Calculated properties

Task: estimate the r²SCAN with hybrid band edges result for amorphous Al0.8Zr0.2O1.16N0.29 on 4H-SiC (remark: a learned potential made the glass).
Answer: valence band step from Al₀.₈Zr₀.₂O₁.₁₆N₀.₂₉ to 4H-SiC 1.939 eV

Task: estimate the HSE result for Se substituting for As or P at the In₀.₅Ga₀.₅As/InP(001) interface (sheet concentration of 1.43×10¹⁴ atoms/cm²).
Answer: segregation energy E_seg from the InP interior -0.06 eV, segregation energy E_seg from the In₀.₅Ga₀.₅As interior 0.00 eV and impurity energy difference (In₀.₅Ga₀.₅As bulk minus InP bulk) -0.06 eV

Task: estimate the r²SCAN+rVV10 result for Bi₂O₃(111̄) covered by TiTe₂(0001).
Answer: shortest interatomic distance across the interface 3.37 Å and interface dipole (ID) 0.14 eV

Q: What does r²SCAN+rVV10 give for YN(100) covered by SnSe(010) (Cmcm)?
A: The ideal work of separation is 0.64 J/m², the shortest interatomic distance across the interface is 2.21 Å and the interface dipole (ID) is 0.90 eV.

Q: What does r²SCAN+rVV10 give for the C40-structured TaSi₂(0001)–Bi(0001) interface?
A: The ideal work of separation is 1.21 J/m², the work of adhesion (limited to the metal's work of cohesion) is 0.62 J/m², the wetting angle is 0 ° and the equilibrium interface separation d_eq is 2.67 Å.

Task: estimate the r²SCAN+rVV10 with HSE06 band edges result for AlInN₂(100) [wurtzite (11-20)] covered by Mg₃Nb₆O₁₁(0001).
Answer: valence band step from AlInN₂ to Mg₃Nb₆O₁₁ 1.76 eV and conduction band step from AlInN₂ to Mg₃Nb₆O₁₁ 0.43 eV

Task: estimate the r²SCAN+rVV10 with HSE06 band edges result for NiSi₂(110) on Ca₃AsN(100) (remark: this method failed a lab check: a barrier's change between two metals on one substrate).
Answer: E_c − E_F at the interface 1.66 eV and E_F − E_v at the interface -0.03 eV

Q: What does HSE06+SOC give for In0.3125Al0.6875As0.5P0.5/GaAs0.625P0.375 on GaAs(001)?
A: The conduction band step from In₀.₃₁₂₅Al₀.₆₈₇₅As₀.₅P₀.₅ to GaAs₀.₆₂₅P₀.₃₇₅ is 0.029 eV, the valence band step from GaAs₀.₆₂₅P₀.₃₇₅ to In₀.₃₁₂₅Al₀.₆₈₇₅As₀.₅P₀.₅ is -0.406 eV, the calculated band gap of In₀.₃₁₂₅Al₀.₆₈₇₅As₀.₅P₀.₅ is 1.983 eV and the calculated band gap of GaAs₀.₆₂₅P₀.₃₇₅ is 1.605 eV.

Q: What does r²SCAN+rVV10 with HSE06 band edges give for Fm-3m Ir(111) on C2/c CaGa4O7(100) (remark: this method failed a lab check: a barrier's change between two metals on one substrate)?
A: The E_c − E_F at the interface is 1.84 eV and the E_F − E_v at the interface is 2.64 eV.

Q: What does r²SCAN give for the Gd/Ga₂AsSb(001) interface?
A: The specific interfacial energy is -3.25 J/m².

Task: estimate the r²SCAN result for a-Ta₂Zr₂O₉ on top of GaN (remark: a learned potential made the glass).
Answer: insulator density 6.254 g/cc and high-frequency dielectric constant of the insulator 4.120

Task: estimate the r²SCAN result for RhSi on Si(001), with segregated H.
Answer: specific interfacial energy 1.33 J/m²

Task: estimate the r²SCAN with HSE06 band edges result for the InP₃/GaAs(001) interface (remark: this method failed its lab check).
Answer: E_c − E_F at the interface 0.10 eV and E_F − E_v at the interface 1.13 eV

Task: estimate the r²SCAN+rVV10 result for WSe₂(0001) covered by Si₃Ge(110) [diamond structure (100)].
Answer: ideal work of separation 0.40 J/m², shortest interatomic distance across the interface 2.77 Å and interface dipole (ID) 0.60 eV

Task: estimate the r²SCAN result for the Ti₂Pd/SiGe(001) interface.
Answer: specific interfacial energy 0.03 J/m²

Task: estimate the r²SCAN+rVV10 result for Pnma Co2Si(001) on Fm-3m CoSi2(111).
Answer: ideal work of separation 3.48 J/m², shortest interatomic distance across the interface 2.08 Å and work function difference (Co₂Si minus CoSi₂) -0.36 eV

Q: What does HSE give for F-43m CdTe(100) on P-4m2 InGaSb2(001) [zincblende (100)], fit 4 (remark: not checked against measurements)?
A: The valence band step from InGaSb₂ to CdTe is -0.65 eV and the conduction band step from InGaSb₂ to CdTe is 0.54 eV.

Task: estimate the r²SCAN+rVV10 result for Pnma ZrPtGe(001) on Pmn21 Cu2CdSiSe4(010) (remark: this method failed a lab check: work of separation).
Answer: ideal work of separation 1.46 J/m²

Q: What does r²SCAN give for the HfGe₂/ZnO(0001) interface?
A: The specific interfacial energy is -2.61 J/m².

Task: estimate the r²SCAN result for the Rh₂Ge/BP(001) interface.
Answer: specific interfacial energy 0.92 J/m²

Q: What does HSE06+SOC give for the junction between In₀.₁₂₅Ga₀.₈₇₅As₀.₉₃₇₅P₀.₀₆₂₅ and Al₀.₆₈₇₅Ga₀.₃₁₂₅As₀.₅₆₂₅P₀.₄₃₇₅ on GaAs(110)?
A: The conduction band step from In₀.₁₂₅Ga₀.₈₇₅As₀.₉₃₇₅P₀.₀₆₂₅ to Al₀.₆₈₇₅Ga₀.₃₁₂₅As₀.₅₆₂₅P₀.₄₃₇₅ is 0.216 eV, the valence band step from Al₀.₆₈₇₅Ga₀.₃₁₂₅As₀.₅₆₂₅P₀.₄₃₇₅ to In₀.₁₂₅Ga₀.₈₇₅As₀.₉₃₇₅P₀.₀₆₂₅ is 0.587 eV, the calculated band gap of In₀.₁₂₅Ga₀.₈₇₅As₀.₉₃₇₅P₀.₀₆₂₅ is 1.176 eV and the calculated band gap of Al₀.₆₈₇₅Ga₀.₃₁₂₅As₀.₅₆₂₅P₀.₄₃₇₅ is 1.979 eV.

Task: estimate the r²SCAN+rVV10 result for P4/nmm InBi(001) on P63/mmc Ti2AlN(0001).
Answer: ideal work of separation 2.64 J/m², shortest interatomic distance across the interface 2.79 Å and work function difference (InBi minus Ti₂AlN) -0.45 eV

Task: estimate the HSE result for Au(001)/GaAs(001) interface with Al on the Ga site (sheet concentration of 1.56×10¹⁴ atoms/cm²) (remark: an idealized interface; the same calculation in r2SCAN failed its lab check on Si and Ge).
Answer: energy change on moving the impurity from the main interface site to the Ga site in the bulk of GaAs 0.12 eV, energy on the Ga site in the third GaAs atomic layer relative to the main interface site 0.13 eV and energy with respect to the main interfacial site when replacing gallium in the first atomic layer of GaAs 0.00 eV

Task: estimate the dielectric-dependent PBE0 result for a-P₀.₇Y₀.₃O₁.₆N₀.₄ on top of GaN (remark: a learned potential made the glass).
Answer: calculated energy gap of the insulator 7.468 eV